First-principles data

| Formula | Space group | Case | Functional | Remark | Result |
|---|---|---|---|---|---|
| Y2ScAu | Imm2 | - | GGA-PBEsol | - | atomic volume 25 Å3/atom |
| tetragonal Ta5W4Al | #123 | - | optB88-vdW | doubtful: it includes the strain energy of another functional's geometry | formation energy from the elements -0.1 eV/atom |
| IrPd2Sn4 | R-3m | - | HSE12 | - | DOS near E_F (about ±0.2 eV) 0.267 states/eV per atom |
| orange HgI2 | #141 | isolated sheet, layer number N = 1 | rVV10 | - | cleavage energy 0.3 J/m² |
| monoclinic PbSnSSe | #8 | - | HSE | - | formation energy from the elements -0.5 eV/atom |
| MnFeSi2 | Fm-3m | In substituting for Si, 1 in 16 | r²SCAN | doubtful | total spin moment m_s of the cell 5.054 Bohr magnetons; maximum local spin moment 0.865 Bohr magnetons |
| tetragonal PtNi5 | #123 | (101) surface, 12.5 Å thick layer | LDA | - | net magnetic moment μ 0.6 Bohr magnetons per atom |
| orthorhombic La3Ga3Ge | #44 | - | r²SCAN | - | a-axis lattice constant 4.220 angstrom; unit cell dimension b 4.534 angstrom; c lattice constant 19.08 angstrom; density 6.353 g/cm3; average nearest-neighbor distance 2.829 angstrom; separation of the closest pair of atoms 2.505 angstrom |